Calculated properties

r²SCAN + dilute-defect thermodynamics run on W5Si3 [I4/mcm], Si on W's site, the 16k W site (remark: not checked against measurements) finished: low-T effective defect formation energy, E_f^eff, for the on-stoichiometry crystal = 2.37 eV
r²SCAN + dilute-defect thermodynamics run on Al2Au [Fm-3m, no. 225], Al vacancy (V_Al) (remark: not checked against measurements) finished: low-T effective defect formation energy, E_f^eff, for the on-stoichiometry crystal = 1.49 eV
PBEsol + dilute-defect thermodynamics run on PtSi [Pnma, no. 62], Pt-on-Si antisite defect (Pt_Si) (remark: not checked against measurements; the crystal distorts easily, so it may depend on the cell) finished: low-T effective defect formation energy, E_f^eff, for the on-stoichiometry crystal = 1.48 eV
RPBE + dilute-defect thermodynamics run on PdSi [Pnma], Si vacancy (remark: not checked against measurements) finished: low-T effective defect formation energy, E_f^eff, for the on-stoichiometry crystal = 0.75 eV
RPBE + dilute-defect thermodynamics run on Zr2Si [I4/mcm, no. 140], Si-on-Zr antisite defect (Si_Zr) (remark: not checked against measurements) finished: low-T effective defect formation energy, E_f^eff, for the on-stoichiometry crystal = 2.31 eV
PBEsol + dilute-defect thermodynamics run on Os2Al3 [I4/mmm], Os on Al's site, the 4e Al site (remark: not checked against measurements; it's magnetic in only some functionals) finished: low-T effective defect formation energy, E_f^eff, for the on-stoichiometry crystal = 1.92 eV
r²SCAN + dilute-defect thermodynamics run on Ta2Si [I4/mcm, no. 140], Ta vacancy (V_Ta) (remark: not checked against measurements) finished: low-T effective defect formation energy, E_f^eff, for the on-stoichiometry crystal = 2.71 eV
RPBE + dilute-defect thermodynamics run on ZrAl3 [I4/mmm, no. 139], Al-on-Zr antisite defect (Al_Zr), D023 structure (remark: not checked against measurements) finished: low-T effective defect formation energy, E_f^eff, for the on-stoichiometry crystal = 1.84 eV